Calculations on CaCuGaSr (space group Amm2) with r2SCAN yield a ħω_p of 3.83 eV, a vF,rms of 4.72 ×10⁵ m/s, a ρ0 × λ of 17.2 ×10⁻¹⁶ Ω m², an ωp,min of 2.04 eV, a largest principal value of ωp of 5.53 eV and a product of bulk resistivity and mean free path (ρ0λ) along the optimal axis of 9.19 ×10⁻¹⁶ Ω m².
With r2SCAN, we obtain for YCuBN (space group P4/nmm) a ħω_p of 5.09 eV, a vF,rms of 6.34 ×10⁵ m/s, a ρ0 × λ of 12.3 ×10⁻¹⁶ Ω m², an ωp,min of 3.57 eV, a largest principal value of ωp of 5.70 eV and a product of bulk resistivity and mean free path (ρ0λ) along the optimal axis of 9.90 ×10⁻¹⁶ Ω m².
Calculations on NbZnZr2 (space group P4/mmm) with r2SCAN yield a ħω_p of 5.12 eV, a vF,rms of 4.29 ×10⁵ m/s, a ρ0 × λ of 8.59 ×10⁻¹⁶ Ω m², an ωp,min of 4.06 eV, a largest principal value of ωp of 5.57 eV and a product of bulk resistivity and mean free path (ρ0λ) along the optimal axis of 7.30 ×10⁻¹⁶ Ω m².
With r2SCAN+rVV10, we obtain for FrGaP (space group Immm) a ħω_p of 1.07 eV, a vF,rms of 2.26 ×10⁵ m/s, a ρ0 × λ of 105 ×10⁻¹⁶ Ω m², an ωp,min of 0.21 eV, a largest principal value of ωp of 1.47 eV and a product of bulk resistivity and mean free path (ρ0λ) along the optimal axis of 61.5 ×10⁻¹⁶ Ω m².
With r2SCAN+rVV10, we obtain for AuBa2Ga (space group R3m) a ħω_p of 2.71 eV, a vF,rms of 4.18 ×10⁵ m/s, a ρ0 × λ of 31.0 ×10⁻¹⁶ Ω m², an ωp,min of 1.88 eV, a largest principal value of ωp of 3.04 eV and a product of bulk resistivity and mean free path (ρ0λ) along the optimal axis of 25.1 ×10⁻¹⁶ Ω m².
With r2SCAN, we obtain for ordered TiGe1.5Si0.5 (space group Pmma) a ħω_p of 2.96 eV, a vF,rms of 4.61 ×10⁵ m/s, a ρ0 × λ of 27.1 ×10⁻¹⁶ Ω m², an ωp,min of 1.88 eV, a largest principal value of ωp of 3.46 eV and a product of bulk resistivity and mean free path (ρ0λ) along the optimal axis of 20.3 ×10⁻¹⁶ Ω m².
Calculations on Pt2Sc3Si4 (space group C2/m) with r2SCAN yield a ħω_p of 3.05 eV, a vF,rms of 3.95 ×10⁵ m/s, a ρ0 × λ of 22.6 ×10⁻¹⁶ Ω m², an ωp,min of 2.38 eV, a largest principal value of ωp of 3.55 eV and a product of bulk resistivity and mean free path (ρ0λ) along the optimal axis of 17.7 ×10⁻¹⁶ Ω m².
With r2SCAN, we obtain for Ba3O9Pt2 (space group R-3c) a ħω_p of 0.89 eV, a vF,rms of 1.32 ×10⁵ m/s, a ρ0 × λ of 89.6 ×10⁻¹⁶ Ω m², an ωp,min of 0.43 eV, a largest principal value of ωp of 1.41 eV and a product of bulk resistivity and mean free path (ρ0λ) along the optimal axis of 37.7 ×10⁻¹⁶ Ω m².
Calculations on CeNi2Sb2 (space group P4/nmm) with r2SCAN yield a ħω_p of 3.10 eV, a vF,rms of 4.01 ×10⁵ m/s, a ρ0 × λ of 21.4 ×10⁻¹⁶ Ω m², an ωp,min of 2.44 eV, a largest principal value of ωp of 3.39 eV and a product of bulk resistivity and mean free path (ρ0λ) along the optimal axis of 17.8 ×10⁻¹⁶ Ω m².
With r2SCAN, we obtain for BaSrPd10 (space group Pmmm) a ħω_p of 4.08 eV, a vF,rms of 3.68 ×10⁵ m/s, a ρ0 × λ of 11.6 ×10⁻¹⁶ Ω m², an ωp,min of 3.73 eV, a largest principal value of ωp of 4.67 eV and a product of bulk resistivity and mean free path (ρ0λ) along the optimal axis of 8.06 ×10⁻¹⁶ Ω m².
With r2SCAN+rVV10, we obtain for AlAuBaSr (space group R3m) a ħω_p of 2.87 eV, a vF,rms of 3.83 ×10⁵ m/s, a ρ0 × λ of 27.0 ×10⁻¹⁶ Ω m², an ωp,min of 2.04 eV, a largest principal value of ωp of 3.21 eV and a product of bulk resistivity and mean free path (ρ0λ) along the optimal axis of 22.2 ×10⁻¹⁶ Ω m².
Calculations on Zr2NiGa2 (space group C2/m) with r2SCAN yield a ħω_p of 2.96 eV, a vF,rms of 2.75 ×10⁵ m/s, a ρ0 × λ of 17.7 ×10⁻¹⁶ Ω m², an ωp,min of 2.36 eV, a largest principal value of ωp of 3.27 eV and a product of bulk resistivity and mean free path (ρ0λ) along the optimal axis of 15.1 ×10⁻¹⁶ Ω m².
With r2SCAN, we obtain for AlBa2Ga4Zn3 (space group P-4m2) a ħω_p of 4.68 eV, a vF,rms of 7.02 ×10⁵ m/s, a ρ0 × λ of 16.6 ×10⁻¹⁶ Ω m², an ωp,min of 3.15 eV, a largest principal value of ωp of 5.28 eV and a product of bulk resistivity and mean free path (ρ0λ) along the optimal axis of 13.0 ×10⁻¹⁶ Ω m².
With r2SCAN, we obtain for BaGaIrNi (space group R3m) a ħω_p of 2.27 eV, a vF,rms of 2.69 ×10⁵ m/s, a ρ0 × λ of 29.8 ×10⁻¹⁶ Ω m², an ωp,min of 1.05 eV, a largest principal value of ωp of 2.68 eV and a product of bulk resistivity and mean free path (ρ0λ) along the optimal axis of 21.9 ×10⁻¹⁶ Ω m².
Calculations on Ga2Y2Zn3 (space group C2/m) with r2SCAN yield a ħω_p of 4.44 eV, a vF,rms of 6.21 ×10⁵ m/s, a ρ0 × λ of 16.0 ×10⁻¹⁶ Ω m², an ωp,min of 3.90 eV, a largest principal value of ωp of 4.91 eV and a product of bulk resistivity and mean free path (ρ0λ) along the optimal axis of 13.4 ×10⁻¹⁶ Ω m².
With r2SCAN, we obtain for MoNi4Pd3 (space group I4/mmm) a ħω_p of 3.62 eV, a vF,rms of 2.92 ×10⁵ m/s, a ρ0 × λ of 12.7 ×10⁻¹⁶ Ω m², an ωp,min of 3.30 eV, a largest principal value of ωp of 3.77 eV and a product of bulk resistivity and mean free path (ρ0λ) along the optimal axis of 11.9 ×10⁻¹⁶ Ω m².
Calculations on Al6Cu5Pd (space group Cmmm) with r2SCAN yield a ħω_p of 5.31 eV, a vF,rms of 8.41 ×10⁵ m/s, a ρ0 × λ of 16.2 ×10⁻¹⁶ Ω m², an ωp,min of 4.97 eV, a largest principal value of ωp of 5.53 eV and a product of bulk resistivity and mean free path (ρ0λ) along the optimal axis of 14.6 ×10⁻¹⁶ Ω m².
Calculations on Ga16La4Pt3 (space group P4/mmm) with r2SCAN yield a ħω_p of 3.10 eV, a vF,rms of 4.95 ×10⁵ m/s, a ρ0 × λ of 28.0 ×10⁻¹⁶ Ω m², an ωp,min of 1.94 eV, a largest principal value of ωp of 3.54 eV and a product of bulk resistivity and mean free path (ρ0λ) along the optimal axis of 22.3 ×10⁻¹⁶ Ω m².
With r2SCAN, we obtain for Mg17AuAl11 (space group Cm) a ħω_p of 3.98 eV, a vF,rms of 6.12 ×10⁵ m/s, a ρ0 × λ of 20.4 ×10⁻¹⁶ Ω m², an ωp,min of 3.92 eV, a largest principal value of ωp of 4.09 eV and a product of bulk resistivity and mean free path (ρ0λ) along the optimal axis of 19.4 ×10⁻¹⁶ Ω m².
With r2SCAN, we obtain for GeMo5Nb6 (space group Immm) a ħω_p of 3.99 eV, a vF,rms of 4.37 ×10⁵ m/s, a ρ0 × λ of 14.5 ×10⁻¹⁶ Ω m², an ωp,min of 3.71 eV, a largest principal value of ωp of 4.39 eV and a product of bulk resistivity and mean free path (ρ0λ) along the optimal axis of 11.8 ×10⁻¹⁶ Ω m².
Calculations on AuBaGe2 (space group Cmcm) with r2SCAN yield a ħω_p of 3.95 eV, a vF,rms of 6.33 ×10⁵ m/s, a ρ0 × λ of 20.9 ×10⁻¹⁶ Ω m², an ωp,min of 2.13 eV, a largest principal value of ωp of 4.93 eV and a product of bulk resistivity and mean free path (ρ0λ) along the optimal axis of 13.5 ×10⁻¹⁶ Ω m².
With r2SCAN, we obtain for MgNiRhSn (space group F-43m) a ħω_p of 5.94 eV, a vF,rms of 5.58 ×10⁵ m/s and a ρ0 × λ of 8.39 ×10⁻¹⁶ Ω m².
With r2SCAN, we obtain for GaNiPdZn (space group F-43m) a ħω_p of 7.37 eV, a vF,rms of 7.89 ×10⁵ m/s and a ρ0 × λ of 7.30 ×10⁻¹⁶ Ω m².
With r2SCAN, we obtain for C2GaMn4 (space group Cmcm) a ħω_p of 3.05 eV, a vF,rms of 3.22 ×10⁵ m/s, a ρ0 × λ of 18.4 ×10⁻¹⁶ Ω m², an ωp,min of 2.70 eV, a largest principal value of ωp of 3.46 eV and a product of bulk resistivity and mean free path (ρ0λ) along the optimal axis of 14.7 ×10⁻¹⁶ Ω m².